Calculations on the gas-phase ligand exchange ZnCl2 + Al(N(CH3)2)3 → Zn(N(CH3)2)Cl + Al(N(CH3)2)2Cl with collision-limit rate theory on ωB97M-V//ωB97X-D3(BJ) (remark: not checked against measurements; no saddle was found, and the real rate may be far lower; the pair may be trapped as a complex) yield a log10 of an upper bound on the reaction probability per collision (100 °C, high-pressure limit) of -2.7, a log10 of an upper bound on the reaction probability per collision (200 °C, high-pressure limit) of -1.7, a log10 of an upper bound on the reaction probability per collision (300 °C, high-pressure limit) of -1.1 and a log10 of an upper bound on the reaction probability per collision (400 °C, high-pressure limit) of -0.7.
Calculations on the gas-phase protolysis of the iridium hexafluoroacetylacetonate Ir(hfac)(CO)$_{2}$ by CH$_{3}$OH to Ir(CH$_{3}$O)(CO)$_{2}$ + enol Hhfac (Hhfac: hexafluoroacetylacetone (enol), hfac: hexafluoroacetylacetonate) with collision-limit rate theory on ωB97M-V//ωB97X-D3(BJ) (remark: this method missed its lab check on rates; no saddle was found, and the real rate may be far lower) yield a log10 of an upper bound on the reaction probability per collision (100 °C, high-pressure limit) of -19.5, a log10 of an upper bound on the reaction probability per collision (200 °C, high-pressure limit) of -15.0, a log10 of an upper bound on the reaction probability per collision (300 °C, high-pressure limit) of -12.0 and a log10 of an upper bound on the reaction probability per collision (400 °C, high-pressure limit) of -10.0.
Calculations on the gas-phase ligand exchange TaH3Br2 + AlH3 → TaH4Br + AlH2Br with collision-limit rate theory on ωB97M-V//ωB97X-D3(BJ) (remark: not checked against measurements; no saddle was found, and the real rate may be far lower; the pair may be trapped as a complex) yield a log10 of an upper bound on the reaction probability per collision (100 °C, high-pressure limit) of -4.5, a log10 of an upper bound on the reaction probability per collision (200 °C, high-pressure limit) of -3.3, a log10 of an upper bound on the reaction probability per collision (300 °C, high-pressure limit) of -2.6 and a log10 of an upper bound on the reaction probability per collision (400 °C, high-pressure limit) of -2.0.
Calculations on the gas-phase protolysis Rh(acac)(cod) + CH3CH(CH3)OH → Rh(CH3CH(CH3)O)(cod) + Hacac (Hacac: acetylacetone (enol), acac: acetylacetonate, cod: 1,5-cyclooctadiene) with collision-limit rate theory on ωB97M-V//ωB97X-D3(BJ) (remark: this method missed its lab check on rates; no saddle was found, and the real rate may be far lower) yield a log10 of an upper bound on the reaction probability per collision (100 °C, high-pressure limit) of -17.5, a log10 of an upper bound on the reaction probability per collision (200 °C, high-pressure limit) of -13.7, a log10 of an upper bound on the reaction probability per collision (300 °C, high-pressure limit) of -11.3 and a log10 of an upper bound on the reaction probability per collision (400 °C, high-pressure limit) of -9.5.
With collision-limit rate theory on ωB97M-V//ωB97X-D3(BJ), we obtain for the gas-phase oxidative addition of GeH$_{4}$ to RhH(CO)$_{3}$ to form RhH$_{2}$(GeH$_{3}$)(CO)$_{3}$ (remark: this method missed its lab check on rates; no saddle was found, and the real rate may be far lower; may be far slower at low pressure) a log10 of an upper bound on the reaction probability per collision (400 °C, high-pressure limit) of -0.1.
With collision-limit rate theory on ωB97M-V//ωB97X-D3(BJ), we obtain for the vapor-phase conversion of WH$_{2}$(O)Cl$_{2}$ and BH$_{3}$ into WH$_{3}$(O)Cl and BH$_{2}$Cl by exchange of ligands (remark: not checked against measurements; no saddle was found, and the real rate may be far lower) a log10 of an upper bound on the reaction probability per collision (100 °C, high-pressure limit) of -0.1, a log10 of an upper bound on the reaction probability per collision (200 °C, high-pressure limit) of -0.1, a log10 of an upper bound on the reaction probability per collision (300 °C, high-pressure limit) of -0.1 and a log10 of an upper bound on the reaction probability per collision (400 °C, high-pressure limit) of -0.1.
Calculations on the gas-phase ligand exchange Sc(CH3)Br2 + Al(CH3)3 → Sc(CH3)2Br + Al(CH3)2Br with collision-limit rate theory on ωB97M-V//ωB97X-D3(BJ) (remark: not checked against measurements; no saddle was found, and the real rate may be far lower; the pair may be trapped as a complex) yield a log10 of an upper bound on the reaction probability per collision (100 °C, high-pressure limit) of -6.8, a log10 of an upper bound on the reaction probability per collision (200 °C, high-pressure limit) of -5.2, a log10 of an upper bound on the reaction probability per collision (300 °C, high-pressure limit) of -4.1 and a log10 of an upper bound on the reaction probability per collision (400 °C, high-pressure limit) of -3.3.